Computed values

At the evGW0@r2SCAN level, MoF6 [Im-3m, no. 229] (pressure: 6 GPa) shows a calculated band gap of 8.75 eV.
At the DFT (PBEsol) level, InGa4AlN6 [P3, no. 143] shows a volume of 11.8 Å³/atom.
At the rev-vdW-DF2 level, TaNb3S8 [Imm2, no. 44] shows a volume of 18.9 Å³/atom.
According to HSE06 hybrid DFT, SrMnTeO6 [P312, no. 149] has an elastic Debye temperature of 461.7 K.